Within LDA (VWN), tetragonal Mo3Ta2Ti [P4/mmm] is found to have an electronic density of states near the Fermi level (within about 0.2 eV) of 1.112 states/eV per atom.

Within r2SCAN, NaBiTi2O6 [R3] (on the lattice of NaBiHf2O6) (remark: without LO-TO splitting) is found to have an ω_max(Γ) of 777 1/cm.

Within DD-RSH-CAM, monoclinic Li2ThSr2S5 [C2/m] is found to have a computed bandgap of 2.98 eV.

Hg2AsI2 [P-1] (at 4 GPa) was studied in r2SCAN+D3(BJ), where its lattice parameter along the a axis equals 6.686 Å, its length of lattice vector b equals 7.115 Å, its unit-cell edge length c equals 7.287 Å, its D_calc equals 8.333 g/cc, its avg. NN distance rNN equals 2.588 Å and its d_min(I–first shell) equals 2.737 Å.